| formula | space group | theory | magnetic moment [μB per atom] |
|---|---|---|---|
| Rh₄FeTi₅ | P4/mmm, #123 | r²SCAN | 0.01 |
| Pd₂IrV | Amm2, #38 | r²SCAN | 0.00 |
| GaFeTa₆ | Pm3̄, #200 | r²SCAN | 0.00 |
| GaFeNiO₄ | P4₁22, #91 | r²SCAN+U | 0.00 |
| V₃MgCu₄KO₁₃ | P2₁/m, #11 | r²SCAN+U | 0.00 |
| Ag2Cr2GeS6 | C2/m | r²SCAN | 0.00 |
| AgPd₉Fe₂ | P4/mmm, #123 | r²SCAN | 0.80 |
| Al₃RuSc₂ | P6₃/mmc, #194 | r²SCAN | 0.07 |
| Np₂CaCs₃O₉ | P3̄m1, #164 | r²SCAN | 0.00 |
| ordered Ti₃In₀.₅Ga₀.₅ | Pm3̄, #200 | r²SCAN | 0.00 |
| Cu2V3Sb(PO4)6 | P1 | r²SCAN+U | 0.11 |
| MoBa₂O₄ | Immm, #71 | r²SCAN+U | 0.00 |
| TiRh₂S₄ | C2/m, #12 | r²SCAN | 0.00 |
| Rh₅Ba₆O₁₅ | R32, #155 | r²SCAN | 0.00 |
| Pd₃Ni | Pmm2, #25 | r²SCAN | 0.48 |
| Ga₃MoTi₅ | P6₃/mcm, #193 | r²SCAN | 0.12 |
| PdCs₃F₆ | P4/mnc, #128 | r²SCAN | 0.00 |
| ZnFe₄W | F4̄3m, #216 | r²SCAN | 1.29 |
| GaTi₂ | Cmcm, #63 | r²SCAN | 0.00 |
| Fe2RuPt8 | C2/m | r²SCAN | 1.04 |
| C₄H₁₂CuN₈ | P1̄, #2 | r²SCAN+rVV10 | 0.00 |
| Sc₂MnNa₃S₆ | C2/m, #12 | r²SCAN | 0.33 |
| Mg14MnAl | Amm2 | r²SCAN | 0.25 |
| Fe₆O₇F₅ | Pm, #6 | r²SCAN+U | 0.06 |